cesium sodium yttrium chloride (CsNa₂YCl₆) in R3
functional: r2SCAN+rVV10
formation energy per atom: -2.4 eV per atom

Y6Au2S in P21/c
functional: r²SCAN
formation energy per atom: -1.0 eV per atom

potassium chromium chloride (K₅CrCl₈) in Cmmm
functional: r2SCAN+U+rVV10
formation energy per atom: -2.0 eV per atom

Y-Pt-Ag-Al compound Y₂Pt₃AgAl₄ in P4̄m2
functional: r²SCAN
formation energy per atom: -1.0 eV per atom

Sr-Cu compound SrCu₃ in R3̄m
functional: r²SCAN
formation energy per atom: -0.1 eV per atom

sodium lithium gadolinium iodide (Na₂LiGdI₆) in C2
functional: r2SCAN+rVV10
formation energy per atom: -1.5 eV per atom

sodium cerium plutonium sulfide (Na₂CePuS₄) in P2/m
functional: r²SCAN
formation energy per atom: -2.0 eV per atom

lanthanum silver indium selenide (La₂AgInSe₅) in Pnma
functional: r2SCAN+rVV10
formation energy per atom: -1.5 eV per atom

K3LaSi2O7 in P63/mmc
functional: r²SCAN
formation energy per atom: -2.9 eV per atom

Ca-Pd-Zn compound Ca₂Pd₄Zn₅ in Fmmm
functional: r²SCAN
formation energy per atom: -0.6 eV per atom

potassium lead mercury oxide (K₂PbHgO₄) in P2/m
functional: r²SCAN
formation energy per atom: -1.1 eV per atom

Ba₂Au₄Ge₃Sb in P4̄m2
functional: r²SCAN
formation energy per atom: -0.5 eV per atom

C₉H₁₀ClNO₂ in P1̄
functional: r2SCAN+rVV10
formation energy per atom: -0.3 eV per atom

Sc-Ti-Ir compound ScTi₅Ir₆ in Immm
functional: r²SCAN
formation energy per atom: -1.0 eV per atom

barium bismuth scandium oxide (Ba₂BiScO₅) in Cmc2₁
functional: r²SCAN
formation energy per atom: -2.7 eV per atom

lithium neodymium holmium sulfide (Li₃Nd₂HoS₆) in C2/m
functional: r²SCAN
formation energy per atom: -2.1 eV per atom

potassium actinium oxide (KAcO₂) in R3̄m
functional: r²SCAN
formation energy per atom: -2.8 eV per atom

potassium beryllium manganese sulfide (KBeMnS₃) in Cmcm
functional: r²SCAN
formation energy per atom: -1.2 eV per atom

cesium vanadium oxide (Cs₂V₂O₅) in C2/m
functional: r2SCAN+U
formation energy per atom: -2.4 eV per atom

CsInIBr in Pm
functional: r2SCAN+rVV10
formation energy per atom: -1.2 eV per atom

Rh-Zr-Al compound Rh₂ZrAl in Fm3̄m
functional: r²SCAN
formation energy per atom: -1.0 eV per atom

La2NiPd3Ga4 in P-4m2
functional: r²SCAN
formation energy per atom: -0.8 eV per atom

rubidium potassium plutonium chloride (RbKPuCl₆) in P3̄1c
functional: r2SCAN+rVV10
formation energy per atom: -2.2 eV per atom

Co4Al in I4/m
functional: r²SCAN
formation energy per atom: -0.1 eV per atom

Cs3Pb4F12 in Im-3m
functional: r²SCAN
formation energy per atom: -2.6 eV per atom

strontium tin antimonide (Sr₅Sn₂Sb₆) in Pbam
functional: r2SCAN+rVV10
formation energy per atom: -0.9 eV per atom

Co₃Se₂S₂ in C2/m
functional: r²SCAN
formation energy per atom: -0.4 eV per atom

V-Ni-Pt compound VNi₆Pt in P6̄m2
functional: r²SCAN
formation energy per atom: -0.1 eV per atom

Ti4Ta2Zn3C3 in C2/c
functional: r²SCAN
formation energy per atom: -0.6 eV per atom

yttrium iridium oxide (YIr₂O₆) in P3̄1m
functional: r²SCAN
formation energy per atom: -1.7 eV per atom

potassium barium gold hydride (KBaAu₂H₆) in C2/c
functional: r²SCAN
formation energy per atom: -0.3 eV per atom

Ba2CaMoO6 in C2/m
functional: r²SCAN
formation energy per atom: -3.0 eV per atom